{"formula": "LiSrLaS3", "sg": "Pnma, #62", "xc": "r2SCAN", "electron effective mass m* [m0]": 0.88}
{"formula": "SrMo2O4(AsO4)2", "sg": "P21/c, #14", "xc": "r2SCAN", "electron effective mass m* [m0]": 3.10}
{"formula": "Ag2PbHgCl6", "sg": "R3", "xc": "r2SCAN+rVV10", "electron effective mass m* [m0]": 1.60}
{"formula": "Li2HfTiRh2Sn2", "sg": "P-4m2, #115", "xc": "r2SCAN", "electron effective mass m* [m0]": 2.30}
{"formula": "Ca2BiF", "sg": "P21/c", "xc": "r2SCAN+rVV10", "electron effective mass m* [m0]": 0.49}
{"formula": "CsZn2Br5", "sg": "P21/m", "xc": "r2SCAN+rVV10", "electron effective mass m* [m0]": 0.40}
{"formula": "Tl3BrCl2", "sg": "Immm, #71", "xc": "r2SCAN+rVV10", "electron effective mass m* [m0]": 0.35}
{"formula": "K6AtCl5", "sg": "C2/m, #12", "xc": "r2SCAN+rVV10", "electron effective mass m* [m0]": 0.41}
{"formula": "La6OsO12", "sg": "R-3", "xc": "r2SCAN", "electron effective mass m* [m0]": 22.00}
{"formula": "Li3Ca3Bi2Sb", "sg": "P-62m, #189", "xc": "r2SCAN+rVV10", "electron effective mass m* [m0]": 0.27}
{"formula": "SrMg5Sb4", "sg": "P-3m1, #164", "xc": "r2SCAN+rVV10", "electron effective mass m* [m0]": 0.33}
{"formula": "LiMg2HgF8", "sg": "Cmmm, #65", "xc": "r2SCAN", "electron effective mass m* [m0]": 11.00}
{"formula": "Ca2CeZrAs4", "sg": "P2/m", "xc": "r2SCAN", "electron effective mass m* [m0]": 0.35}
{"formula": "BaMgBiF", "sg": "P4/nmm, #129", "xc": "r2SCAN+rVV10", "electron effective mass m* [m0]": 0.36}
{"formula": "BiGaSnO5", "sg": "C2/c, #15", "xc": "r2SCAN", "electron effective mass m* [m0]": 0.86}
{"formula": "CsTbBeSe3", "sg": "Cmcm", "xc": "r2SCAN+rVV10", "electron effective mass m* [m0]": 0.58}
{"formula": "LiBa2AlO4", "sg": "P21/m, #11", "xc": "r2SCAN", "electron effective mass m* [m0]": 0.95}
{"formula": "Rb3TaTeSe3", "sg": "R3m", "xc": "r2SCAN+rVV10", "electron effective mass m* [m0]": 1.30}
{"formula": "C13H10ClNO3S", "sg": "P-1, #2", "xc": "r2SCAN+rVV10", "electron effective mass m* [m0]": 6.70}
{"formula": "Na3Ca2TaO6", "sg": "Fddd", "xc": "r2SCAN", "electron effective mass m* [m0]": 1.20}
{"formula": "Ba2MoO5", "sg": "Pna21, #33", "xc": "r2SCAN", "electron effective mass m* [m0]": 4.50}
{"formula": "Nb(O2)F5", "sg": "Imm2, #44", "xc": "r2SCAN+rVV10", "electron effective mass m* [m0]": 4.70}
{"formula": "RaAc2PtO5", "sg": "P4/mbm, #127", "xc": "r2SCAN", "electron effective mass m* [m0]": 0.76}
{"formula": "LiVSeS", "sg": "P-3m1, #164", "xc": "r2SCAN", "electron effective mass m* [m0]": 2.40}
{"formula": "BiPoBr", "sg": "P3m1, #156", "xc": "r2SCAN+rVV10", "electron effective mass m* [m0]": 0.15}
{"formula": "Rb2PuO4", "sg": "I4/mmm, #139", "xc": "r2SCAN", "electron effective mass m* [m0]": 4.10}
{"formula": "Mo13O33", "sg": "P1, #1", "xc": "r2SCAN+U", "electron effective mass m* [m0]": 9.90}
{"formula": "Pb2CuCl6", "sg": "P21/c", "xc": "r2SCAN+rVV10", "electron effective mass m* [m0]": 16.00}
{"formula": "Na3AlBr6", "sg": "Cmc21", "xc": "r2SCAN+rVV10", "electron effective mass m* [m0]": 0.40}
{"formula": "Rb3TaPoSe3", "sg": "R3m, #160", "xc": "r2SCAN+rVV10", "electron effective mass m* [m0]": 1.30}
{"formula": "CoMnSc2O6", "sg": "P21/c, #14", "xc": "r2SCAN+U", "electron effective mass m* [m0]": 3.20}
{"formula": "Ac2UNpN6", "sg": "Fm-3m", "xc": "r2SCAN", "electron effective mass m* [m0]": 1.60}